DFT results

[r2SCAN] tetragonal Ga₂Pt₄CrSc [P4/mmm, #123]: 3d-projected electron count per Sc site in the occupied bands = 1.9, barycentre of the filled part of the Sc 3d band referenced to the Fermi energy = -3.53 eV, 3d-projected electron count per Cr site in the occupied bands = 5.0, barycentre of the filled part of the Cr 3d band referenced to the Fermi energy = -2.04 eV, 5d-projected electron count per Pt site in the occupied bands = 9.0, barycentre of the filled part of the Pt 5d band referenced to the Fermi energy = -4.12 eV
[r2SCAN+U] tetragonal NiK₂F₅ [P4/mmm, #123]: 3p-projected electron count per K site in the occupied bands = 6.0, centroid of the occupied K 3p PDOS (E_VBM = 0) = -10.41 eV, 3d-projected electron count per Ni site in the occupied bands = 7.9, centroid of the occupied Ni 3d PDOS (E_VBM = 0) = -2.81 eV, 2p-projected electron count per F site in the occupied bands = 5.7, centroid of the occupied F 2p PDOS (E_VBM = 0) = -2.31 eV
[r2SCAN] orthorhombic AlCrGe [Fdd2, #43]: 3d-projected electron count per Cr site in the occupied bands = 5.2, barycentre of the filled part of the Cr 3d band referenced to the Fermi energy = -2.17 eV, 3p-projected electron count per Al site in the occupied bands = 2.1, barycentre of the filled part of the Al 3p band referenced to the Fermi energy = -4.72 eV, 4s-projected electron count per Ge site in the occupied bands = 1.3, barycentre of the filled part of the Ge 4s band referenced to the Fermi energy = -8.85 eV
[r2SCAN] LaNi2Sn2 [P21/m]: 5s-projected electron count per Sn site in the occupied bands = 1.4, barycentre of the filled part of the Sn 5s band referenced to the Fermi energy = -7.71 eV, 5p-projected electron count per Sn site in the occupied bands = 2.9, barycentre of the filled part of the Sn 5p band referenced to the Fermi energy = -2.89 eV
[r2SCAN] monoclinic AuLaSi₃ [P2/m, #10]: 3p-projected electron count per Si site in the occupied bands = 2.8, barycentre of the filled part of the Si 3p band referenced to the Fermi energy = -3.76 eV
[r2SCAN] La2MgAl [P4/mmm]: 5d-projected electron count per La site in the occupied bands = 2.5, barycentre of the filled part of the La 5d band referenced to the Fermi energy = -1.49 eV, 4f-projected electron count per La site in the occupied bands = 0.1, barycentre of the filled part of the La 4f band referenced to the Fermi energy = -0.86 eV, 3p-projected electron count per Al site in the occupied bands = 2.0, barycentre of the filled part of the Al 3p band referenced to the Fermi energy = -1.51 eV
[r2SCAN] monoclinic Mo₂V₄C₃As₃ [C2/c, #15]: 4s-projected electron count per As site in the occupied bands = 1.6, barycentre of the filled part of the As 4s band referenced to the Fermi energy = -12.10 eV, 4p-projected electron count per As site in the occupied bands = 3.6, barycentre of the filled part of the As 4p band referenced to the Fermi energy = -4.38 eV
[r2SCAN+rVV10] CsNa4Br5 [C2/m]: 5p-projected electron count per Cs site in the occupied bands = 6.0, centroid of the occupied Cs 5p PDOS (E_VBM = 0) = -6.49 eV, 4p-projected electron count per Br site in the occupied bands = 5.8, centroid of the occupied Br 4p PDOS (E_VBM = 0) = -0.78 eV
[r2SCAN] monoclinic HoP₅O₁₄ [C2/c, #15]: 5d-projected electron count per Ho site in the occupied bands = 1.1, centroid of the occupied Ho 5d PDOS (E_VBM = 0) = -3.73 eV, 3p-projected electron count per P site in the occupied bands = 1.1, centroid of the occupied P 3p PDOS (E_VBM = 0) = -5.92 eV, 2p-projected electron count per O site in the occupied bands = 4.9, centroid of the occupied O 2p PDOS (E_VBM = 0) = -3.06 eV
[r2SCAN] orthorhombic Rh₂NiLa₂Si₃ [Amm2, #38]: 4d-projected electron count per Rh site in the occupied bands = 8.3, barycentre of the filled part of the Rh 4d band referenced to the Fermi energy = -3.24 eV, 3p-projected electron count per Si site in the occupied bands = 2.9, barycentre of the filled part of the Si 3p band referenced to the Fermi energy = -3.21 eV
[r2SCAN] orthorhombic CuCo₅Ti₆ [Immm, #71]: 3d-projected electron count per Ti site in the occupied bands = 3.0, barycentre of the filled part of the Ti 3d band referenced to the Fermi energy = -2.26 eV, 3d-projected electron count per Co site in the occupied bands = 7.8, barycentre of the filled part of the Co 3d band referenced to the Fermi energy = -2.68 eV, 3d-projected electron count per Cu site in the occupied bands = 9.6, barycentre of the filled part of the Cu 3d band referenced to the Fermi energy = -3.71 eV
[r2SCAN+rVV10] triclinic PtC₄O₂N₂H₁₀Cl₂ [P1̄, #2]: 2p-projected electron count per C site in the occupied bands = 2.9, centroid of the occupied C 2p PDOS (E_VBM = 0) = -5.33 eV, 2p-projected electron count per O site in the occupied bands = 4.5, centroid of the occupied O 2p PDOS (E_VBM = 0) = -5.17 eV, 3p-projected electron count per Cl site in the occupied bands = 5.5, centroid of the occupied Cl 3p PDOS (E_VBM = 0) = -2.49 eV